Within HSE06 hybrid DFT, Sc on Zr's site next to interstitial H in monoclinic ZrO2 (P21/c) (charge -1, spin 1/2, about C1 symmetry, nucleus: O with 4 Zr at 2.14 to 2.29 Å, 2.21 Å from the atom with the most spin) (remark: this charge is never the stable one) is found to have an isotropic ¹⁷O hyperfine coupling a of 0.97 MHz, an axial ¹⁷O hyperfine coupling b (A∥ = a + 2b) of -6.23 MHz, a quadrupole coupling eQVzz/h of ¹⁷O of -0.42 MHz, a field-gradient asymmetry η of 0.82, a net spin on the atom (in its Voronoi cell) of 0.066 electrons and a net p spin on the atom (in its PAW sphere) of 0.015 electrons.
An O atom (bonded to 1 In and 2 Ga; 2.56 Å from the defect) at interstitial H (charge -1; as a hydroxyl; nearest metals Ga at 2.4 Å, Ga at 2.6 Å, In at 2.7 Å, Ga at 2.9 Å and In at 2.9 Å) in amorphous InGaO_x (In/Ga = 1/2) was studied in r2SCAN meta-GGA (remark: not checked against measurements; a learned potential made the glass; metals trap two of the electrons, and in HSE06 such forms are almost never as stable as charge +1; includes a lasting rearrangement of the glass; without the cell's charged background, about 0.2 eV higher per unit of positive charge; with the core hole its sign may differ), where its initial-state O 1s binding-energy shift (relative to its element's mean in the defect-free film) equals -0.18 eV and its initial-state O 1s binding-energy shift (relative to the same atom without the defect) equals -0.23 eV.
A ruthenium dopant on an aluminum site in wurtzite AlN (charge -2, spin 3/2, about C3v symmetry, nucleus: Ru with 4 N at 2.16 to 2.21 Å, part of the defect and with the most spin) was studied in r2SCAN on HSE06 geometries (remark: transition-metal guests' couplings missed their lab check; the orbital term is left out, and may be large), where its isotropic ¹⁰¹Ru hyperfine coupling a equals 64.8 MHz and its axial ¹⁰¹Ru hyperfine coupling b (A∥ = a + 2b) equals -2.42 MHz.
An ordered monolayer of the carboxylic acid C19H38O2 (R-COOH → RCOO* + H*, R = octadecyl, H* on a surface anion) on bare RuO<sub>2</sub>(110) surface was studied in BEEF-vdW on rev-vdW-DF2 geometries (remark: not checked against measurements; r2SCAN+rVV10's magnetism here may be an artefact; a small difference, which magnifies errors; at one density or more, not every molecule is bonded to the surface; at one density or more, protons moved, so the layer isn't quite the equation's product; at one density or more, without spin, though the layer may be magnetic), where its reaction energy per added molecule (on going from 3.40 to 5.10 per nm², negative if favourable) equals 0.0 eV.
Within r2SCAN+rVV10 on rev-vdW-DF2 geometries, an ordered monolayer of the phosphonic acid C8H19O3P (R-PO(OH)2 → RPO3* + H2, R = octyl) on clean Al(111) single-crystal surface (surface density 4.84 molecules per nm², 1 in each cell) (remark: not checked against measurements) is found to have a work function of the uncoated surface of 4.21 eV.
Within r2SCAN meta-GGA, a pair made of a silver dopant on a zinc site and a chlorine dopant on a sulfur site in zinc-blende ZnS (net charge 0 e) is found to have a Bader charge of S (mean over 3 atoms 3.1 Å from the defect's centre) of -0.90 e, a Bader charge of Zn (mean over 3 atoms 3.2 Å from the defect's centre) of 0.97 e, a Bader charge of S (mean over 2 atoms 4.0 Å from the defect's centre) of -0.94 e, a Bader charge of Zn (mean over 3 atoms 4.8 Å from the defect's centre) of 0.94 e and a Bader charge of S (mean over 3 atoms 4.9 Å from the defect's centre) of -0.94 e.
Within r2SCAN meta-GGA, an O atom (bonded to 3 In and 1 Ga; 3.99 Å from the defect) at interstitial H (charge -1; as H on metal; nearest metals In at 1.7 Å, Ga at 2.4 Å, Ga at 2.9 Å, In at 2.9 Å and In at 3.2 Å) in amorphous In-Ga-Zn oxide (In:Ga:Zn = 3:1:1) (remark: not checked against measurements; a learned potential made the glass; usually not the lowest form at this charge; without the cell's charged background, about 0.2 eV higher per unit of positive charge; with the core hole its sign may differ) is found to have an initial-state O 1s binding-energy shift (relative to its element's mean in the defect-free film) of 0.20 eV and an initial-state O 1s binding-energy shift (relative to the same atom without the defect) of -0.04 eV.
Within ωB97M-V//r2SCAN+rVV10, the ligand transfer F* + AlCl2(CH3) → Cl* + AlFCl(CH3), which hands Cl to a top Mg atom (originally bonded to 5 F) on MgF<sub>2</sub> surface with (110) orientation (periodic surface cell, 1.58 nm² in area) (remark: not checked against measurements) is found to have an energy of the most strongly bound state found (relative to the separated reactants) of -2.43 eV.
Within r2SCAN meta-GGA, an H atom (neighbours Ga at 1.54 Å (which has 4 O); nearest O at 2.59 and 2.59 Å; H at 2.26 Å) at an O vacancy holding two H (charge 0; as two H on metals; the missing O was bonded to 1 In and 2 Ga; nearest metals Ga at 1.9 Å, Ga at 2.0 Å, In at 2.5 Å, In at 3.1 Å and In at 3.3 Å) in amorphous InGaO_x (In/Ga = 2/1) (remark: such values missed their lab check, which had only other elements; a learned potential made the glass) is found to have a quadrupole coupling C_Q of ²H of 0.076 MHz and a field-gradient asymmetry η of 0.06.
Within r2SCAN molecular dynamics, one impact of a neutral 25 eV O atom on Cu(111) without adsorbates (normal incidence, aim line 0.71 Å off one topmost Cu and 1.90 Å off a second topmost Cu, 0 K, frame of greatest force on the projectile) (remark: one trajectory, not a mean) is found to have a force on the projectile of 80.1 eV/Å, a distance from the projectile to the nearest Cu atom of 1.15 Å and a depth of the projectile (below the host's highest atom, negative above it) of -0.77 Å.
the gas-phase formation of SiI<sub>4</sub> and CH<sub>3</sub>OH from SiI<sub>3</sub>OCH<sub>3</sub> and HI by protonolysis was studied in PW6B95-D3(BJ)//ωB97X-D3(BJ) (remark: the same calculation in ωB97M-V missed its lab check on activation energies), where its activation enthalpy at 298 K (from separated reactants, singlet path) equals 93.6 kJ/mol.
A pair made of a magnesium dopant on a hafnium site and a sulfur dopant on an oxygen site in monoclinic HfO<sub>2</sub> (P2<sub>1</sub>/c, #14) (charge +4, at a 3-fold site of O, C1 symmetry, local vibrational mode: the 2nd highest of 2) was studied in PBEsol at r2SCAN's lattice (remark: its lab check passed, but had no case like this), where its harmonic wavenumber equals 956 cm-1.
the aqueous reaction Si(CH3)2(OSiH3)(C(CH3)3) + H2O → Si(OH)(CH3)2(C(CH3)3) + SiH3(OH) (un-ionized molecules at 1 M in pure water, without explicit solvation) was studied in PBE0-D3(BJ)/SMD//B3LYP-D4 (remark: checked against only a few measurements), where its Gibbs energy of reaction at 25 °C equals 9.0 kJ/mol.
Within rev-vdW-DF2//r2SCAN+rVV10, the reaction Hf* + 4 F* + 3 H(Me2amd)(g) → Hf vacancy + HfF(Me2amd)3(g) + 3 HF(g) (Me2amd = N,N'-dimethylacetamidinate) at a top Hf atom (originally bonded to 6 F; already out on the surface, 6.3 Å from its lattice site) on m-HfO<sub>2</sub>(-111) fluorinated to 18.3 F per nm² (reconstructed surface, 1.31 nm² cell) (remark: r2SCAN+rVV10 missed its lab check on which materials etch; the surface has many rebuilt forms, and lower ones may exist; the surface is metastable, as it has a lower form) is found to have an overall reaction energy per atom removed of 3.33 eV.
Within ωB97M-V//ωB97X-D3(BJ), the gas-phase dissociation V(NtBu)H3⁻ → VH3⁻ + NtBu (remark: not checked against measurements; unsure, as CCSD(T) disagrees; the double hybrid and the other functionals disagree) is found to have a dissociation energy at 0 K of 4.16 eV.
a Si vacancy near the interface in a HfO<sub>2</sub>/SiO<sub>2</sub>/Si(001) stack (1.7 Å inside the Si from Si/SiO<sub>2</sub> interface 1 (top (001) face of Si), site with 4 bonds to Si) was studied in TASK (remark: one site in one model; a nearby site is lower; a lower state of another sort isn't counted; the defect moves or rebonds away from this site; includes a wider rearrangement of the stack; the same calculation in HSE06 missed its lab check), where its effective correlation energy U (charge +1) equals 0.20 eV and its effective correlation energy U (charge 0) equals 0.39 eV.
Zinc diffusing by the vacancy mechanism in NbN (P-6m2, #187) (substitutional on the N site, paired with V_N) was studied in r2SCAN meta-GGA (remark: this method missed its lab check), where its activation energy of diffusion at a fixed vacancy concentration equals 2.50 eV.
a regular Al atom (as a self-trapping site) near the interface of amorphous Al2O3 on amorphous InGa3Zn2O8 (site in the amorphous Al<sub>2</sub>O<sub>3</sub> film, 1.9 Å off interface 2, CN = 4 (O)) was studied in HSE06 hybrid DFT (remark: one site in one model; shallow levels aren't counted), where its stable charge across the gap of amorphous InGa3Zn2O8 equals 0.00 e.
Within HISS, a nitrogen dopant on an oxygen site in theta-Al<sub>2</sub>O<sub>3</sub> (O site type: 3 × Al at mean 1.79 Å, spin polarization 1 μB at q = 0 and 0 μB at q = -1, metastable minimum used for q = -1) (remark: such values missed their lab check) is found to have a relaxation energy (charge 0, from the geometry of charge -1) of 1.38 eV, a Huang Rhys factor (charge 0, from the geometry of charge -1) of 19, an effective phonon energy (charge 0, along the 0/-1 configuration coordinate) of 67 meV, a relaxation energy (charge -1, from the geometry of charge 0) of 1.41 eV, a Huang Rhys factor (charge -1, from the geometry of charge 0) of 18 and an effective phonon energy (charge -1, along the 0/-1 configuration coordinate) of 71 meV.
A pair made of a zirconium dopant on a silicon site and a hydrogen interstitial in α-quartz SiO<sub>2</sub> (P3<sub>2</sub>21, #154) (total magnetic moment 0 μB for q = +1 and 1 μB for q = 0) was studied in DD-r2SCAN (remark: one charge is never the lowest (negative U)), where its mass-weighted displacement ΔQ between the charge states (+1/0) equals 4.19 amu^½ Å and its largest displacement of an atom between the charge states (+1/0) equals 0.43 Å.
An aluminum dopant on a titanium site in anatase TiO<sub>2</sub> (I4<sub>1</sub>/amd, #141) (total magnetic moment 1 μB for q = 0 and 0 μB for q = -1) was studied in HISS (remark: the same atoms are lower as another defect; the host also self-traps holes; such values missed their lab check), where its vertical photoionization energy (hole release from charge 0) equals 3.13 eV.
A ruthenium dopant on an antimony site in orthorhombic Sb<sub>2</sub>Se<sub>3</sub> (Pnma, #62) (substitutional on Wyckoff letter c (multiplicity 4), selenium coordination number 5, mean neighbour distance 2.84 Å) was studied in DD-RSH-CAM (remark: this charge state isn't settled), where its distance from the Ru atom to its nearest neighbour, Se (charge -1) equals 2.38 Å and its displacement of the Ru atom from the lattice site (charge -1) equals 0.26 Å.
Within HSE06 hybrid DFT, a pair made of an oxygen dopant on an arsenic site and a tellurium dopant on an arsenic site in cubic GaAs (charge +1, spin 1/2, about C1 symmetry, nucleus: Ga with 4 As at 2.45 Å, 4.05 Å from the atom with the most spin, the higher in isotropic coupling's size of 2 such) (remark: this charge is never the stable one; the isotropic part lacks core polarization) is found to have a principal ⁶⁹Ga hyperfine value (smallest in size) of 115 MHz, a principal ⁶⁹Ga hyperfine value (middle in size) of 117 MHz and a principal ⁶⁹Ga hyperfine value (largest in size) of 133 MHz.
La-doped wurtzite ZnO with La on 4.17% of cation sites and charge-compensating vacancies on 2.08% of cation sites (fully relaxed, one Zn<sub>45</sub>La<sub>2</sub>O<sub>48</sub> SQS, uniform switching through the layered hexagonal (P6_3/mmc) structure) was studied in DFT-LDA (remark: not checked against measurements), where its switching barrier equals 129.4 meV per formula unit, its energy of the reversed state relative to the start, with the dopants left in place equals 0.3 meV per formula unit and its spontaneous polarization (half the charge switched along c) equals 87.7 μC/cm².
the reaction Si2Cl6* → 2 SiCl3* on Co/Si-terminated CoSi(100) precovered with 1.9 (EtCp) per nm² (slab area 1.56 × 10⁻¹⁴ cm² per cell) was studied in optB88-vdW//rev-vdW-DF2 (remark: the same calculation in rev-vdW-DF2 missed its lab check on clean surfaces' barriers; the barrier may be far too high, as the top wasn't joined to the reactant; no saddle, as the path falls straight to the products), where its energy of the proposed path's top above the adsorbed reactant equals 1.20 eV and its energy of the proposed path's top relative to the gas-phase reactant equals -0.47 eV.
CH<sub>2</sub>NH<sub>2</sub>* dissociation into CH<sub>2</sub>* and NH<sub>2</sub>* on the Al/Ru-terminated RuAl(110) surface was studied in optB88-vdW//rev-vdW-DF2 (remark: not checked against measurements), where its reaction energy (each species adsorbed separately) equals -0.24 eV.
Within r2SCAN meta-GGA, an O atom (bonded to 2 Ga and 1 Zn; 2.85 Å from the defect) at interstitial H (charge -1; as a hydroxyl; nearest metals Ga at 2.3 Å, Ga at 2.4 Å, Ga at 2.6 Å, Ga at 2.7 Å and Zn at 3.1 Å) in amorphous GaZnO_x (Ga/Zn = 5/1) (remark: such values missed their lab check; a learned potential made the glass; metals trap two of the electrons) is found to have a quadrupole coupling C_Q of ¹⁷O of 5.59 MHz and a field-gradient asymmetry η of 0.41.
Within RPBE on r2SCAN geometries, a copper dopant on an aluminum site in Ni<sub>2</sub>Al<sub>3</sub> (P-3m1, #164) (lowest-energy inequivalent site) (remark: not checked against measurements) is found to have a solution energy (against bulk Cu and bulk Al) of 1.22 eV.
Within rev-vdW-DF2, the elementary step RhO(hfac)* ⟶ Rh(hfac)* + O* on Rh(100) (hfac: hexafluoroacetylacetonate) is found to have a Rh-O distance in the transition state (breaking bond) of 2.53 Å, a magnitude of the transition state's imaginary frequency (rigid slab) of 181 cm-1, a net Bader charge on the adsorbate in the transition state of -1.59 e and a zero-point correction to the forward barrier of -0.04 eV.
Within PBEsol on r2SCAN+rVV10 geometries, a shorted capacitor of polar (Pca21) Hf0.5Zr0.5O2 (001) between Ti-ended TiN(111) electrodes (8 cation planes thick, ordered alloy, at +1% biaxial strain, rock-salt TiN strained to fit the film, abrupt single-domain model, polarization counted from cubic fluorite) (remark: the same calculation in HSE06 missed its lab check) is found to have an electron barrier (interface that the polarization points away from) of 0.67 eV, an electron barrier (interface that the polarization points toward) of 0.62 eV, a hole barrier (interface that the polarization points away from) of 3.38 eV and a hole barrier (interface that the polarization points toward) of 3.43 eV.
an O vacancy with added 2 H near the interface of amorphous ZrO2 on amorphous SiO2 (0.3 Å into the amorphous ZrO2 from interface 1) was studied in HSE06 hybrid DFT (remark: one site in one model; a metastable level; this method missed its lab check), where its transition level above valence band of amorphous ZrO2 (+1/0) equals 1.92 eV.
Within r2SCAN molecular dynamics, a PKA on the Sb sublattice of Sb<sub>2</sub>Te<sub>3</sub> (tetradymite structure, PKA bonded to 6 Te, 140-atom supercell at 0 K, r2SCAN+rVV10 lattice, recoil about 3° off a bond axis, pointing away from that neighbour, 3° from the nearest bond direction, 127° from the c axis, impact parameter 0.2 Å with the Te atom 3.2 Å ahead, single trajectory at 22.6 eV recoil energy) is found to have a potential energy over the perfect crystal's (at 77.58 fs) of 10.81 eV, a potential energy over the perfect crystal's (at 113.13 fs) of 5.70 eV, a potential energy over the perfect crystal's (at 173.32 fs) of 8.54 eV, a potential energy over the perfect crystal's (at 257.43 fs) of 11.23 eV, a potential energy over the perfect crystal's (at 384.93 fs) of 10.90 eV and a potential energy over the perfect crystal's (at 579.93 fs) of 9.01 eV.